Computed values

Within DFT (r2SCAN), the (001) surface of Nb1 S48 Ti10 V17 (space group C2/m, no. 12) is found to have a r2SCAN molecular adsorption energy of H2 of -0.30 eV.
The (001) surface of MoGaAl (space group I41/amd) was studied in DFT (r2SCAN), where its r2SCAN molecular adsorption energy of H2 equals -0.65 eV.
Within DFT (r2SCAN), the (201) surface of Au2 Pd1 Zr1 (space group Pmmn, no. 59) is found to have a r2SCAN molecular adsorption energy of H2 of -0.30 eV.
The (010) surface of Hf1 Mg3 O20 Ta6 (space group P2/c, no. 13) was studied in DFT (r2SCAN), where its r2SCAN molecular adsorption energy of H2 equals -0.24 eV.
The (131) surface of C49-TiSi2 was studied in DFT (r2SCAN), where its r2SCAN molecular adsorption energy of H2 equals -0.45 eV.
Within DFT (r2SCAN), the (100) surface of Cs1 S2 Se3 Ta2 Te1 W1 (space group Amm2, no. 38) is found to have a r2SCAN molecular adsorption energy of H2 of -0.07 eV.
The (110) surface of Li1 Rh1 Sn1 Zn1 (space group F-43m, no. 216) was studied in DFT (r2SCAN), where its r2SCAN molecular adsorption energy of H2 equals -0.20 eV.
The (10-11) surface of Mo3Te3S (space group R-3) was studied in DFT (r2SCAN), where its r2SCAN molecular adsorption energy of H2 equals -0.42 eV.
The (001) surface of Al4 Cr2 Ga1 O18 V5 (space group P-1, no. 2) was studied in DFT (r2SCAN), where its r2SCAN molecular adsorption energy of H2 equals -0.30 eV.
Within DFT (r2SCAN), the (110) surface of Lu2 S4 Sn1 (space group Pnma, no. 62) is found to have a r2SCAN molecular adsorption energy of H2 of -0.19 eV.
The (001) surface of Ba2 Ir1 O4 (space group I4/mmm, no. 139) was studied in DFT (r2SCAN), where its r2SCAN molecular adsorption energy of H2 equals -0.10 eV.
The (010) surface of Al1 Ge2 Te3 Zr3 (space group Pmmn, no. 59) was studied in DFT (r2SCAN), where its r2SCAN molecular adsorption energy of H2 equals -0.31 eV.
Within DFT (r2SCAN), the (110) surface of LiNiBi (space group F-43m) is found to have a r2SCAN molecular adsorption energy of H2 of -0.42 eV.
Within DFT (r2SCAN), the (10-10) surface of Mg1 O1 (space group P63/mmc, no. 194) is found to have a r2SCAN molecular adsorption energy of H2 of -0.08 eV.
The (20-1) surface of RbTi5O8 (space group C2/m) was studied in DFT (r2SCAN), where its r2SCAN molecular adsorption energy of H2 equals -0.20 eV.
Within DFT (r2SCAN), the (100) surface of Nb1 O4 Rh1 (space group I41md, no. 109) is found to have a r2SCAN molecular adsorption energy of H2 of -0.87 eV.
Within DFT (r2SCAN), the (21-1) surface of Hf1 N1 O3 Ta1 (space group P21/c, no. 14) is found to have a r2SCAN molecular adsorption energy of H2 of -0.15 eV.
Within DFT (r2SCAN), the (100) surface of Mg4 Pd5 Sb4 (space group P-4m2, no. 115) is found to have a r2SCAN molecular adsorption energy of H2 of -0.07 eV.
Within DFT (r2SCAN), the (0001) surface of Co9 I25 Ni4 Pd1 Si13 Y26 (space group R3, no. 146) is found to have a r2SCAN molecular adsorption energy of H2 of -0.18 eV.
Within DFT (r2SCAN), the (10-1) surface of As2 Ni12 Sb3 (space group P2/m, no. 10) is found to have a r2SCAN molecular adsorption energy of H2 of -0.46 eV.
Within DFT (r2SCAN), the (100) surface of Ir1 O5 Y1 (space group C2/c, no. 15) is found to have a r2SCAN molecular adsorption energy of H2 of -0.15 eV.
Within DFT (r2SCAN), the (101) surface of Rh3PdIn4 (space group I4/mmm) is found to have a r2SCAN molecular adsorption energy of H2 of -0.24 eV.
Within DFT (r2SCAN), the (110) surface of In3GeO6 (space group Cmc21) is found to have a r2SCAN molecular adsorption energy of H2 of -0.07 eV.
The (01-111) surface of Bi8 S3 (space group R-3m, no. 166) was studied in DFT (r2SCAN), where its r2SCAN molecular adsorption energy of H2 equals -0.06 eV.
The (001) surface of Na3 Nb4 O12 Sr1 (space group P42mc, no. 105) was studied in DFT (r2SCAN), where its r2SCAN molecular adsorption energy of H2 equals -0.08 eV.
The (10-11) surface of O12 Sr1 W6 (space group R-3, no. 148) was studied in DFT (r2SCAN), where its r2SCAN molecular adsorption energy of H2 equals -0.22 eV.
Within DFT (r2SCAN), the (021) surface of Co1 K1 Ni2 O4 (space group Cmmm, no. 65) is found to have a r2SCAN molecular adsorption energy of H2 of -0.08 eV.
The (10-11) surface of Ba1 O12 W6 (space group R-3, no. 148) was studied in DFT (r2SCAN), where its r2SCAN molecular adsorption energy of H2 equals -0.20 eV.
The (01-11) surface of Al1 Co1 Ni1 Si2 (space group P3m1, no. 156) was studied in DFT (r2SCAN), where its r2SCAN molecular adsorption energy of H2 equals -0.35 eV.
The (100) surface of Cd1 Cu2 Mg3 Rh2 Sb4 (space group Pm, no. 6) was studied in DFT (r2SCAN), where its r2SCAN molecular adsorption energy of H2 equals -0.30 eV.
The (111) surface of Li2 Pt1 Si1 (space group F-43m, no. 216) was studied in DFT (r2SCAN), where its r2SCAN molecular adsorption energy of H2 equals -0.06 eV.
Within DFT (r2SCAN), the (3-1-24) surface of Ba2 La12 Pd1 Te13 (space group R-3, no. 148) is found to have a r2SCAN molecular adsorption energy of H2 of -0.17 eV.